First-principles data

TaMo₂N₃ in R32 was studied in PET-OMat-S (machine-learned potential) (remark: without LO-TO splitting), where its highest zone-center phonon equals 559 cm-1. LiS₈ in P1̄ (under an applied pressure of 4.5 GPa) was studied in r2SCAN+D3(BJ), where its lowest optical phonon at the zone centre (negative if imaginary) equals 52.75 cm⁻¹. Within HSE06, Pt₃Zn₂Al in Cmmm is found to have a formation energy of -0.9 eV/atom. Within PET-OMAD-S+D3(BJ) (machine-learned potential), W₃MoSO₇ in Pm is found to have a shear modulus (Hill average) of 56.40 GPa, a Young's modulus (Hill average) of 143.1 GPa, a highest zone-centre vibration of the computed cell of 694.1 cm⁻¹, an energy of mixing from W3MoS8 and W3MoO8 in the Pmm2 structure of 30.52 meV/atom and a Poisson's ratio (Hill average) of 0.268. LaPdPt₄ in Cmmm was studied in PBEsol, where its formation energy equals -0.7 eV/atom. Within SevenNet-0+D3(BJ) (machine-learned potential), GaSeF in P2₁/m is found to have a volume of 21 Å³/atom. Within HISS, HfNbN in Cmmm is found to have a density of states within about 0.2 eV of the Fermi level of 0.395 states/eV per atom. Hg₄Be₃Se₂Te₅ in R3m was studied in PBE0+SOC, where its calculated band gap equals 0.6 eV.